DFT results

crystal & space group & case & functional & remark & result \\
\hline
RbO8 & P4/mmm & neutral H interstitial, 36-atom cell & r2SCAN+D4 & - & mean density of states in a window of roughly ±0.4 eV centred on EF 0.457 states/eV per atom \\
TaW2MoS8 & P1 & neutral S vacancy (site 6 of 8), 24-atom cell & GFN1-xTB (tight binding) & doubtful: the average over energy may be far from the value at the Fermi level itself, and can even change the other way & mean density of states in a window of roughly ±0.4 eV centred on EF 0.104 states/eV per atom \\
SrCu3Si2 & P63/mmc & As substituting for Si, 1 in 12 & r²SCAN & - & mean density of states in a window of roughly ±0.4 eV centred on EF 0.362 states/eV per atom \\
NbS3-I & - & Zr incorporated on the Nb sublattice (site 1 of 2), 1 in 8 & rVV10 & - & mean density of states in a window of roughly ±0.4 eV centred on EF 0.239 states/eV per atom \\
Sc4Sb3Te & Cmmm & - & WC & - & mean density of states in a window of roughly ±0.4 eV centred on EF 0.364 states/eV per atom \\
Sc2TiRh5B2 & P4/mbm & La incorporated on the Sc sublattice, 1 in 8 & GGA-PBEsol & - & mean density of states in a window of roughly ±0.4 eV centred on EF 0.339 states/eV per atom \\
Ca2Cu3InGa4 & P-4m2 & neutral In-on-Ca antisite, 30-atom cell & vdW-DF2 & - & mean density of states in a window of roughly ±0.4 eV centred on EF 0.422 states/eV per atom \\
Sr2WAgO6 & C2/m & - & GGA-PBEsol & - & mean density of states in a window of roughly ±0.4 eV centred on EF 0.224 states/eV per atom \\
MnFe6Pt3Ni4 & P4mm & Co incorporated on the Fe sublattice (site 4 of 6), 16.7% Co & GGA-PBEsol & - & mean density of states in a window of roughly ±0.4 eV centred on EF 0.956 states/eV per atom; spin polarisation of the electronic states near the Fermi level -40.18 %; net spin magnetization integrated over the cell 22.36 Bohr magnetons; largest single-site spin moment (m_max) 3.218 Bohr magnetons \\
Cu10Sn3 & P63/m & Li incorporated on the Cu sublattice (site 1 of 4), 1 in 20 & r²SCAN & - & mean density of states in a window of roughly ±0.4 eV centred on EF 0.210 states/eV per atom \\
Ta4VC5 & I4/mmm & - & GGA-PBEsol & - & mean density of states in a window of roughly ±0.4 eV centred on EF 0.407 states/eV per atom \\
TaNb2Mo5 & I4/mmm & - & LDA & - & mean density of states in a window of roughly ±0.4 eV centred on EF 0.581 states/eV per atom \\
PtSi2 & Fm-3m & - & r²SCAN & - & mean density of states in a window of roughly ±0.4 eV centred on EF 0.264 states/eV per atom \\
Sr4Au2N & I4/mmm & neutral Au-on-Sr antisite (14-fold site), 35-atom cell & HSE & - & mean density of states in a window of roughly ±0.4 eV centred on EF 0.393 states/eV per atom \\
TiTa2VC3 & R3m & - & r2SCAN+D3(BJ)-ATM+SOC & - & mean density of states in a window of roughly ±0.4 eV centred on EF 0.525 states/eV per atom \\
Ta2Mo3 & P4/mmm & Nb substituting for Mo (site 2 of 4), 8.33% Nb & LDA & - & mean density of states in a window of roughly ±0.4 eV centred on EF 0.684 states/eV per atom \\
Ta6Co7 μ phase & - & - & N12 & - & mean density of states in a window of roughly ±0.4 eV centred on EF 1.196 states/eV per atom \\
HfZr3P4 & Pm-3m & - & mBEEF & - & mean density of states in a window of roughly ±0.4 eV centred on EF 0.445 states/eV per atom \\
Y2Ir4GeSi3 & P-4m2 & neutral Ir vacancy (site 2 of 3), 30-atom cell & HSE & - & mean density of states in a window of roughly ±0.4 eV centred on EF 0.396 states/eV per atom \\
Rh5InAl4 & P4/mmm & Zn incorporated on the Al sublattice (site 1 of 2), 1 in 16 & HSE & - & mean density of states in a window of roughly ±0.4 eV centred on EF 0.190 states/eV per atom \\
YMnGe & Pnma & Mo substituting for Mn, 1 in 8 & r²SCAN & - & mean density of states in a window of roughly ±0.4 eV centred on EF 0.600 states/eV per atom; spin polarisation of the electronic states near the Fermi level -5.45 %; net spin magnetization integrated over the cell 3.262 Bohr magnetons; largest single-site spin moment (m_max) 3.679 Bohr magnetons \\
SrCa2ZnN & Pmmm & C incorporated on the N sublattice, 1 in 6 & optPBE-vdW & - & mean density of states in a window of roughly ±0.4 eV centred on EF 0.760 states/eV per atom \\
Nb6RhNi & Pm-3 & neutral Nb-on-Ni antisite, 32-atom cell & GGA-PBEsol & - & mean density of states in a window of roughly ±0.4 eV centred on EF 0.964 states/eV per atom \\
beta1-Cu3Al & - & - & LDA & - & mean density of states in a window of roughly ±0.4 eV centred on EF 0.262 states/eV per atom \\